Formula, Symmetry, System, Theory, Remark, Result
Sc6SeS5, "P-3m1, No. 164", -, r2SCAN, -, bulk modulus B0 102 GPa
Y2GeTe7, "Cmmm, No. 65", -, optB86b-vdW, -, magnetic moment 0.00 μ_B/atom
MgSi(BO3)F3, R3, -, HSE06, -, calculated band gap Eg 8.92 eV
SrNiGa6, "P4/mmm, No. 123", -, r2SCAN, -, "lowest principal value of ρe-ph at 300 K from the r2SCAN functional 11.56 μΩ·cm; ρ_max/ρ_min over crystal directions in r2SCAN 2.61; phonon contribution to the resistivity at 77 K (Ziman formula, r2SCAN meta-GGA) 2.56 μΩ·cm; temperature coefficient of resistivity (TCR) due to electron-phonon scattering at 300 K, calculated with r2SCAN 0.355 % per K; r2SCAN Drude scattering time τ at 300 K 11.0 fs; r2SCAN plasma frequency 5.53 eV"
AcCd2Al2, I4/mmm, -, r2SCAN, -, magnetic moment 0.00 μ_B/atom
PbSn3O8, "P2, No. 3", "wavelength: 355, thickness: 2000, diameter: 50, bias: 3, gap: HSE06, bands: semilocal, shift: 0.6", "HSE06, with r2SCAN's spin-orbit correction and a shift set by hand", with an input set by hand, calculated band gap energy Eg of the photodiode material 2.87 eV
LaZnO, "R-3m, No. 166", (10-14)-oriented surface, r2SCAN, -, E_vac − EF 3.03 eV
yttrium titanium tantalate (YTiTaO6), "P312, No. 149", -, r2SCANh, -, formation energy per atom -3.48 eV per atom
Ni3GeO5, "P-31m, No. 162", -, r2SCAN+U, -, bulk modulus B0 111 GPa
Ag3Au3Ta2Te8, "R3m, No. 160", "temperature: 300, bands: hse06, carriers: holes, doping: 19", "AMSET without the carriers' screening of phonons (r2SCAN's bands fitted to HSE06's, with spin-orbit coupling)", -, "AMSET thermopower at 300 K for 10¹⁹ cm⁻³ hole doping 262 μV/K; (S²σ)_max for hole doping (AMSET, T = 300 K) 13.3 μW/(cm K²); doping-optimised p-type AMSET power factor along the most favourable axis at 300 K 13.3 μW/(cm K²); p-type power factor anisotropy at 300 K (AMSET, best-axis peak over worst-axis value at the same doping) 1.0; dimensionless figure of merit at 300 K, optimized over hole concentration, for an assumed phonon thermal conductivity 0.32"
In2Ti2O7, "Fd-3m, No. 227", -, HSE06, -, ε_inf 5.37; lowest zone-center optical phonon frequency -81 cm^-1; top of the phonon spectrum at Γ with the LO–TO correction applied 827 cm^-1
TiMoRe2, I4/mmm, -, r2SCAN, -, modulus of elasticity in shear 146 GPa; Young's modulus (Y) 374 GPa